Simulation summary

## O-covered Ir(111) (0.25 ML, fcc sites, 2×2), surface Ir atom (bonded to 9 Ir, and to Cl of the adsorbate; 1.2 Å below the adsorbate-free surface's top heavy atom) beside intact adsorbed AlMe2Cl, adsorbate coverage of 0.98 per nm²
r2SCAN ΔSCF on r2SCAN+rVV10 geometries results
remark: its lab check passed, but had no case like this; at best metastable, as a reacted form is lower
binding energy of the Ir 4f7/2 photoemission line (zero at the Fermi level, calibrated using one measured line): 60.46 eV
Ir 4f7/2 CLS relative to the substrate component: -0.35 eV
initial-state contribution to the substrate-referenced iridium 4f7/2 binding-energy shift: -0.40 eV
final-state contribution to the Ir 4f7/2 core-level shift relative to the substrate peak: 0.05 eV